First-principles data

pristine (0001) facet of α-Al2O3, etch step *OH + *OH → *O + H2O(g) (H2O forming from OH and a neighbouring OH; once the site has reacted with 2 HBr), in-plane cell area of 1.37 nm² | r2SCAN+rVV10 | O-H distance at the transition state (a bond that the reaction forms): 0.99 Å | oxygen–hydrogen separation in the transition state for the bond that breaks: 1.96 Å | O-Al distance at the transition state (a bond that the reaction breaks, shortest of 3): 1.98 Å | O-Al distance at the transition state (a bond that the reaction breaks, longest of 3): 2.99 Å
Cu(111) (clean surface), reaction iPrOH → OiPr* + H* (by O-H scission; iPrOH = isopropanol), supercell area of 0.88 nm² | r2SCAN+rVV10 | O–H separation at the saddle point for the bond that breaks: 1.37 Å | lower limit on the imaginary-mode wavenumber at the TS: 1331 cm⁻¹ | zero-point energy of the transition state less that of the separated reactants: -0.20 eV
bare C54-TiSi2(001), reaction AcOH → OAc* + H* (by O-H scission, with further changes of bonds; AcOH = acetic acid), 1.57 nm² cell | r2SCAN+rVV10 (remark: other bonds change too; the slab has a lower form) | O–H separation at the saddle point for the bond that breaks: 1.35 Å | lower limit on the imaginary-mode wavenumber at the TS: 1269 cm⁻¹ | zero-point energy of the transition state less that of the separated reactants: -0.15 eV
Ru(0001) (clean surface), reaction Si(OH)(OtBu)3 → C12H27O4Si* + H* (by O-H scission; Si(OH)(OtBu)3 = tris(tert-butoxy)(hydroxy)silane), supercell area of 1.01 nm² | r2SCAN+rVV10 (remark: crowded by its periodic images) | O–H separation at the saddle point for the bond that breaks: 1.31 Å | lower limit on the imaginary-mode wavenumber at the TS: 1261 cm⁻¹ | zero-point energy of the transition state less that of the separated reactants: -0.28 eV
bare Mo(110), reaction HCOOH → O2CH* + H* (by O-H scission), 1.12 nm² cell | r2SCAN+rVV10 | O–H separation at the saddle point for the bond that breaks: 1.27 Å | lower limit on the imaginary-mode wavenumber at the TS: 1377 cm⁻¹